FrMg4Sb3 (space group P4/mmm); r2SCAN+rVV10; mean Bader charge (Fr) 0.76 e; mean Bader charge (Mg) 1.54 e; mean Bader charge (Sb) -2.31 e
HI3O8 (space group P21/c, No. 14); r2SCAN+rVV10; mean Bader charge (H) 0.66 e; mean Bader charge (I) 2.74 e; mean Bader charge (O) -1.11 e
lanthanum yttrium iron silicide LaYFe2Si2 (space group P4mm, No. 99); r²SCAN; mean Bader charge (La) 1.23 e; mean Bader charge (Y) 1.50 e; mean Bader charge (Fe) -0.17 e; mean Bader charge (Si) -1.19 e
MnGeF4 (space group Pmn21, No. 31); r2SCAN+U; mean Bader charge (Mn) 1.66 e; mean Bader charge (Ge) 1.53 e; mean Bader charge (F) -0.80 e
Y3CuSiSe7 (space group P63, No. 173); r²SCAN; mean Bader charge (Y) 1.98 e; mean Bader charge (Cu) 0.27 e; mean Bader charge (Si) 2.24 e; mean Bader charge (Se) -1.21 e
thallium mercury aluminum chloride TlHgAlCl4 (space group C2/m, No. 12); r2SCAN+rVV10; mean Bader charge (Tl) 0.78 e; mean Bader charge (Hg) 0.06 e; mean Bader charge (Al) 2.46 e; mean Bader charge (Cl) -0.82 e
sodium chromium vanadium sulfide Na3CrV3S8 (space group R3m, No. 160); r²SCAN; mean Bader charge (Na) 0.86 e; mean Bader charge (Cr) 1.39 e; mean Bader charge (V) 1.58 e; mean Bader charge (S) -1.09 e
RaSi2P2 (space group P42mc, No. 105); r²SCAN; mean Bader charge (Ra) 1.43 e; mean Bader charge (Si) 0.97 e; mean Bader charge (P) -1.69 e
BaPtCu intermetallic (space group P-6m2, No. 187); r²SCAN; mean Bader charge (Ba) 1.30 e; mean Bader charge (Pt) -1.16 e; mean Bader charge (Cu) -0.14 e
CaSb2F8 (space group C2/m, No. 12); r2SCAN+rVV10; mean Bader charge (Ca) 1.71 e; mean Bader charge (Sb) 2.25 e; mean Bader charge (F) -0.78 e
Sc5NiPd2 (space group Pbam); r²SCAN; mean Bader charge (Sc) 1.41 e; mean Bader charge (Ni) -2.45 e; mean Bader charge (Pd) -2.29 e
KCm2F8 (space group C2/m, No. 12); r²SCAN; mean Bader charge (K) 0.92 e; mean Bader charge (Cm) 2.55 e; mean Bader charge (F) -0.75 e